Calculated properties

| Crystal | Space group | Case | Method | Remark | Result |
|---|---|---|---|---|---|
| InAgSr | Imm2 | - | HSE12s | - | lowest optical phonon at the zone centre (negative if imaginary) 55.62 cm⁻¹ |
| Al6TiZr | P4/mmm | - | MACE-MPA-0 (machine-learned potential) | - | lowest optical phonon at the zone centre (negative if imaginary) 138.1 cm⁻¹ |
| GaCuRhCa2 | Imm2 | under 2 GPa pressure | PET-OMat-S (machine-learned potential) | - | lowest optical phonon at the zone centre (negative if imaginary) 99.05 cm⁻¹ |
| RhPd3 | Pm-3m | - | HSE06 hybrid DFT | - | lowest optical phonon at the zone centre (negative if imaginary) 160.2 cm⁻¹ |
| Cd2Zn2S3Se | Pmm2 | - | r2SCAN meta-GGA | - | lowest optical phonon at the zone centre (negative if imaginary) 45.19 cm⁻¹; mean lattice thermal conductivity at 300 K 8.976 W/(m K); mean lattice thermal conductivity at 300 K with a single isotope of each element 9.306 W/(m K) |
| TaTe4 | P4/mcc | - | DFT (PBEsol) | - | lowest optical phonon at the zone centre (negative if imaginary) 46.67 cm⁻¹ |
| TiTe2 | Fd-3m | - | HSE06 hybrid DFT | - | lowest optical phonon at the zone centre (negative if imaginary) 71.05 cm⁻¹ |
| Sr2CuZn | R3m | +3.6% uniaxial strain along [11-20] | AM05 | doubtful | lowest optical phonon at the zone centre (negative if imaginary) 74.82 cm⁻¹ |
| Mg2Pd2Al | Immm | - | MACE-MPA-0 (machine-learned potential) | - | lowest optical phonon at the zone centre (negative if imaginary) 71.86 cm⁻¹ |
| CaSn2Sb | P4/mmm | -4.5% biaxial strain in the (001) plane, other dimensions held | DFT (PBEsol) | - | lowest optical phonon at the zone centre (negative if imaginary) 76.93 cm⁻¹ |
| InCuNi | Amm2 | - | HSE06 hybrid DFT | - | lowest optical phonon at the zone centre (negative if imaginary) 49.15 cm⁻¹ |
| AlGa4BSb6 | P3m1 | - | DFT (PBEsol) | - | lowest optical phonon at the zone centre (negative if imaginary) 29.41 cm⁻¹ |